Computed values

Calculations on an In_Al center in La3Al2O7 (space group No. 139) (1 out of 8) with DFT (r2SCAN) yield an electronic density of states near the Fermi level (within about 0.4 eV) of 0.148 states/eV per atom. Calculations on Hf5Cr3Zn4N4 (space group No. 8) with DFT-PBEsol (remark: doubtful: the cells may differ in a second way, such as a distortion that only some of them made, so their differences needn't come from the stated change) yield a volume per atom of 13.3 Å³ per atom. With HSE12s, we obtain for V5B2P (space group No. 140) an electronic density of states near the Fermi level (within about 0.4 eV) of 0.234 states/eV per atom. With hybrid DFT (HSE06), we obtain for Cs2TaF2Br4 (space group No. 12) (remark: doubtful: it includes the strain energy of another functional's geometry) a formation enthalpy of -2.08 eV per atom. With rMS-RPBEl, we obtain for LaTaO4 (space group I41/a) a calculated E_g of 4.89 eV. Calculations on WSTe (space group No. 187) with HSE06+D3(BJ) yield a calculated E_gap (HOMO-LUMO) of 0.153 eV. Calculations on a neutral Ga vacancy (site 1 of 3) in Ba2Pd3Ga4Sn (space group C222) (30-atom cell) with vdW-DF2 yield an electronic density of states near the Fermi level (within about 0.4 eV) of 0.518 states/eV per atom. With DFT (r2SCAN), we obtain for a Ca_Sc center (site 1 of 3) in ScAlN2 (space group No. 99) (1 out of 12) an energy of substitution of 4.61 eV. With DFT (r2SCAN), we obtain for HfZrC2 (space group No. 156) an electronic density of states near the Fermi level (within about 0.4 eV) of 0.131 states/eV per atom. Calculations on Ag5Cu3 (space group R3m) with EAM (force field) yield an elastic stiffness constant C44 of 31.73 GPa, a polycrystalline Poisson's ratio ν (Hill average) of 0.354, a longitudinal sound velocity v_l (polycrystalline) of 4.299 km s⁻¹, a polycrystalline shear wave velocity of 2.043 km s⁻¹ and a θ_D from the mean sound velocity of 276.1 K. With GAM, we obtain for NaHfZr2O6 (space group No. 8) (remark: doubtful: it includes the strain energy of another functional's geometry) an energy of mixing ΔE_mix (reference states: NaZr3O6 and NaHf3O6, both in space group Cm) of -12.71 meV per atom. With r²SCAN+rVV10, we obtain for a Zn_Fe center in FeNiGa2 (space group No. 123) (1 out of 8) an electronic density of states near the Fermi level (within about 0.4 eV) of 0.473 states/eV per atom, a degree of spin polarisation around E_F of -23.00 %, a total spin moment per cell of 14.17 Bohr magnetons and a largest on-site spin moment of 2.510 Bohr magnetons. Calculations on a Te_Se center (next to 4 Sr and 2 Y) in Sr4YSe5 (space group No. 87) (1 out of 15) with MS-PBEl (remark: doubtful: it includes the strain energy of another functional's geometry) yield an energy of substitution of 0.80 eV. With hybrid DFT (HSE06), we obtain for Ga5Al3N8 (space group No. 6) a calculated maximum bandgap in the neighbourhood of the Fermi energy of 3.891 eV and a calculated E_gap (HOMO-LUMO) of 3.891 eV. Calculations on the (101) surface of Rb2VCl4Br2 (space group I4/mmm) (11.5 Å film) with DFT-PBEsol yield an electronic density of states near the Fermi level (within about 0.2 eV) of 0.768 states/eV per atom, a degree of spin polarisation around E_F of 100 % and a largest on-site spin moment of 0.973 Bohr magnetons. Calculations on a neutral Cd_Zn center in CdZn2STe2 (space group No. 119) (30-atom cell, μ_i = μ_i(pure element)) with DFT-PBEsol yield a formation energy of 0.10 eV.